C8Ta7Zr [I4/mmm], neutral V_{Ta} (site 2 of 3), supercell of 32 atoms; PBEsol; mean radial shift ⟨Δr⟩ of the defect's first neighbours (negative if inward): 0.023 Å; greatest distance moved by any host atom: 0.078 Å
Ni2Sc2Sn [P4/mbm], (100) surface plane, thickness t = 3.5 Å; LDA; surface energy per unit area: 1.94 J m-2
STi [P-6m2], (11-20) surface plane, thickness t = 11.2 Å; PBE; N(E) within ~0.2 eV of E_F: 0.810 states/eV per atom
AlH6La [R-3m], (11-20) surface plane, thickness t = 9.7 Å; PBE; E_vac − E_CBM: 3.13 eV
CN2Nb4 [I4/mmm], (100) surface plane, thickness t = 11.1 Å; PET-OMAD-S (machine-learned potential); surface energy per unit area: 1.60 J m-2
Tl6SeI5 [Imm2], far pair; rVV10 (remark: doubtful); total magnetic moment per cell: 0.239 μ_B; largest on-site spin moment: 0.066 μ_B; defect pairing energy (negative when pairing is favourable): -0.182 eV
AsGa4N2P [P3m1], neutral V_{N} (site 2 of 2), supercell of 32 atoms; PBE; N(E) within ~0.4 eV of E_F: 0.134 states/eV per atom
ordered Ta0.25Nb0.75Se2 [P2/m], Sb_{Nb} (site 1 of 2), 1 of 6 replaced; r2SCAN; N(E) within ~0.4 eV of E_F: 0.452 states/eV per atom